Simulation summary

GeSi2N4 (Cc) was studied in PBEsol, where its shortest Ge nearest-neighbour distance equals 1.831 Å and its maximum distance from Ge to its first-shell neighbors equals 1.856 Å.
Within PBE, GeSiN2O (Cm) (biaxially strained by -2.4% in the (100) plane) (remark: doubtful) is found to have a shortest Ge nearest-neighbour distance of 1.784 Å.
GeSi2O6 (C222) (2 GPa) was studied in PBE (remark: doubtful), where its shortest Ge nearest-neighbour distance equals 1.738 Å and its maximum distance from Ge to its first-shell neighbors equals 1.738 Å.
SnGeSiSe6 (P2) was studied in PBEsol, where its shortest Ge nearest-neighbour distance equals 2.377 Å and its maximum distance from Ge to its first-shell neighbors equals 2.416 Å.